Simulation summary

Calculations on a Zn atom (bonded to 4 O; 3.51 Å from the defect) at an O vacancy holding two H (charge 0; as two H on metals; the missing O was bonded to 2 Ga and 1 Zn; nearest metals Ga at 1.9 Å, Zn at 2.1 Å, Ga at 2.5 Å, Ga at 3.1 Å and Zn at 3.4 Å) in amorphous InGaZnO4 with HSE06 on r2SCAN geometries (remark: such values missed their lab check; a learned potential made the glass) yield a zinc-67 quadrupolar coupling C_Q of -19.5 MHz.